Computed values

rev-vdW-DF2 predicts that CrCuP2S6 (space group C2, No. 5) has a ΔEf of -0.4 eV atom⁻¹. PET-OMat-S (machine-learned potential) predicts that ordered AlP0.5As0.5 (space group R3m, No. 160) has a cell volume per atom of 22 Å³ per atom. DFT-PBEsol gives an ultrathin sheet of LaLuTe6 (+2.4% in-plane biaxial strain) an energy difference ΔE with respect to the unstrained lattice of 14.90 meV per atom and a mean normal membrane stress (tension positive) of 4.011 N/m. CHGNet 0.3.0 (machine-learned potential) gives GaInSc2Y4N8 (space group Cm, No. 8) ((001)-plane biaxial strain: -2.4%) an energy difference ΔE with respect to the unstrained lattice of 11.66 meV per atom and an average in-plane stress (tensile positive) of -6.143 GPa. DFT-PBEsol gives epsilon-V2LiO5 a D_calc of 3.416 g/cm3, a mean nearest-neighbor separation of 1.770 Å, a lattice constant a of 3.556 Å, a lattice parameter b of 11.25 Å, a length of lattice vector c of 4.590 Å and a mean bond length between the Li site and its 8 nearest neighbours of 2.423 Å. DFT-PBEsol predicts that orthorhombic perovskite AlScO3 (remark: doubtful: the differences between the cells may be largely numerical noise or rounding) has a hole conductivity effective mass (directional harmonic mean) of 1.082 m_0. CHGNet 0.3.0 (machine-learned potential) gives ordered Ta0.25Nb0.75C (space group P-6m2, No. 187) ((0001)-plane biaxial strain: +2.4%) a cell volume per atom of 14 Å³ per atom. DFT-PBE gives Nb4HfN5 (space group I4/m, No. 87) a ΔEf of -1.2 eV atom⁻¹. PBE+D3(BJ) gives W2Nb2SSe7 (space group Pm, No. 6) a cell volume per atom of 20 Å³ per atom. SevenNet-0 (machine-learned potential) predicts that InScSi2O7 (space group C2, No. 5) (remark: without LO-TO splitting) has a highest Γ-point phonon frequency of 1106 cm-1. DFT-PBEsol gives 15R-SiC ((0001)-plane biaxial strain: +0.75%) a CBM effective mass of 0.35 m_0. In the lab, unstrained SiC (15R, R3m) shows an electron mass of 1 m_e. GW (G₀W₀@PBE) predicts that Sc2GaAlN4 (space group P4/mmm) has a theoretical minimum direct band gap of 1.726 eV.